First-principles data

single Zn atom adsorbed on clean MgO(100) by r2SCAN+rVV10 => minimum adatom–O distance in the ground-state adsorption geometry 2.41 Å, elevation above the unadsorbed surface's outermost atom at the energetically lowest site 2.45 Å, Bader charge at the preferred adsorption site -0.04 e, size of the adatom's Hirshfeld spin moment at its lowest-energy binding site 0.00 Bohr magnetons